| compound | space group | system | theory | remark | result | lab value |
|---|---|---|---|---|---|---|
| SnPbGe3Si3 | #6 | biaxial ε∥ = +1%, (001) plane | r2SCAN | - | longest Pb bond length in the first coordination shell 2.834 Å; (001) out-of-plane strain -0.477 % | - |
| scheelite-type YVO4 | - | - | TM | - | calculated min. direct gap 2.826 eV | YVO4 (I41/amd): band gap = 3.5 eV (host of activated phosphor) |
| GaBNP | #156 | - | PBEsol | without LO-TO splitting | highest Γ-point phonon frequency 884 cm^-1 | - |
| SrHfV2O8 | C2/m | - | PBEsol | - | E_form -2.89 eV/atom | - |